When trigonal SnPtS₃Te (space group P3m1) is calculated with r²SCAN+rVV10, the formation enthalpy is -0.35 eV/atom.

We ran r2SCAN on Ba2ZrPbO6 (space group Fm-3m) (-1% uniaxial strain along [111]) and found that its total (electronic + ionic) dielectric constant is 36.2.